DFT results

Compound & System & Theory & Remark & Thermochemical threshold energy at 0 K [eV] \\
\hline
gas-phase dissociative electron attachment e⁻ + ZnH(OtBu) → Zn(OtBu)⁻ + H & - & CCSD(T)//ωB97X-D3(BJ) & not checked against measurements & 1.76 \\
EI fragmentation pathway ZnI + e⁻ → Zn⁺ + I + 2e⁻ (gas phase) & - & r2SCAN-D4//ωB97X-D3(BJ) & not checked against measurements & 10.72 \\
gas-phase dissociative electron attachment e⁻ + Al(NEtMe)2 → Al(NEtMe) + NEtMe⁻ & - & B2GP-PLYP-D3(BJ)//ωB97X-D3(BJ) & not checked against measurements & 1.44 \\
the gas-phase dissociative electron attachment e⁻ + MoCl2(OMe) → MoCl2⁻ + OCH3 & - & B2GP-PLYP-D3(BJ)//ωB97X-D3(BJ) & not checked against measurements & 1.61 \\
loss of F⁻ from GeHF2Cl on gas-phase electron attachment to leave neutral GeHFCl & - & CCSD(T)//ωB97X-D3(BJ) & not checked against measurements & 2.15 \\
loss of S⁻ from WSCl4 on gas-phase electron attachment to leave neutral WCl4 & - & B2GP-PLYP-D3(BJ)//ωB97X-D3(BJ) & not checked against measurements & 2.45 \\
the gas-phase dissociative ionization e⁻ + WSCl → WCl + S⁺ + 2 e⁻ & - & ωB97M-V//ωB97X-D3(BJ) & not checked against measurements & 15.84 \\
the gas-phase ion-pair formation e⁻ + Ir(NH2)3 → Ir(NH2)2⁺ + NH2⁻ + e⁻ & - & PBE0-D3(BJ)//ωB97X-D3(BJ) & not checked against measurements; a ground state's spin is unsure & 10.79 \\
gas-phase dissociative electron attachment e⁻ + SnMe2(CF3) → SnMe(CF3)⁻ + CH3 & - & B2GP-PLYP-D3(BJ)//ωB97X-D3(BJ) & not checked against measurements & 0.06 \\
gas-phase dissociative electron attachment e⁻ + SnMe3(O2CH) → SnMe3⁻ + O2CH & - & r2SCAN-D4//ωB97X-D3(BJ) & not checked against measurements & 2.42 \\
gas-phase reaction e + CCl3Br → CCl2Br + Cl⁺ + 2e & - & ωB97M-V//ωB97X-D3(BJ) & - & 15.92 \\
CF2⁻ formation through loss of neutral CH3 in DEA to gaseous CH3CF2 & parent molecule: 1,1-difluoroethyl radical & CCSD(T)//ωB97X-D3(BJ) & not checked against measurements & 2.34 \\
gas-phase dissociative electron attachment e⁻ + Rh(acac)(CO) → Rh(acac)⁻ + CO & acac: acetylacetonato & ωB97M-V//ωB97X-D3(BJ) & not checked against measurements; a ground state's spin is unsure; spin-contaminated & 1.47 \\
the gas-phase dissociative ionization e⁻ + InMe2(NiPr2) → InMe(NiPr2) + CH3⁺ + 2 e⁻ & - & ωB97M-V//ωB97X-D3(BJ) & not checked against measurements & 12.50 \\
gas-phase ion-pair formation e⁻ + AlCl3(NCMe) → AlCl2(NCMe)⁺ + Cl⁻ + e⁻ & NCMe: acetonitrile & r2SCAN-D4//ωB97X-D3(BJ) & not checked against measurements & 7.42 \\
the gas-phase dissociative ionization e⁻ + ScI2(OH) → ScI2 + OH⁺ + 2 e⁻ & - & ωB97M-V//ωB97X-D3(BJ) & not checked against measurements; unsure, as CCSD(T) disagrees & 18.28 \\
the gas-phase dissociative electron attachment e⁻ + GaMe(Me-amd) → GaMe + Me-amd⁻ & Me-amd: N,N'-dimethylacetamidinato & r2SCAN-D4//ωB97X-D3(BJ) & not checked against measurements & 0.78 \\
In(NH2)(g) + e⁻ → In(g) + NH2⁻(g) & - & PBE0-D3(BJ)//ωB97X-D3(BJ) & not checked against measurements & 2.41 \\
gas-phase dissociative ionization e⁻ + HfCl4(NCMe) → HfCl3(NCMe) + Cl⁺ + 2 e⁻ & NCMe: acetonitrile & B2GP-PLYP-D3(BJ)//ωB97X-D3(BJ) & not checked against measurements & 17.67 \\
gas-phase dissociative electron attachment e⁻ + GeMe → Ge + CH3⁻ & - & PBE0-D3(BJ)//ωB97X-D3(BJ) & not checked against measurements; an atom's spin-orbit lowering may be too small & 2.67 \\
electron-impact fragmentation of Te(OH)2 gas into the positive ion Te(OH)⁺ and the negative ion OH⁻ & - & PBE0-D3(BJ)//ωB97X-D3(BJ) & not checked against measurements & 9.77 \\
the gas-phase dissociative ionization e⁻ + TeCl3 → TeCl2⁺ + Cl + 2 e⁻ & - & r2SCAN-D4//ωB97X-D3(BJ) & not checked against measurements & 10.56 \\
gas-phase dissociative electron attachment e⁻ + AgCp → Ag⁻ + Cp & - & r2SCAN-D4//ωB97X-D3(BJ) & not checked against measurements & 0.24 \\
dissociative electron attachment to gas-phase SiHClBr yielding SiHBr⁻ + Cl & - & r2SCAN-D4//ωB97X-D3(BJ) & not checked against measurements & 2.15 \\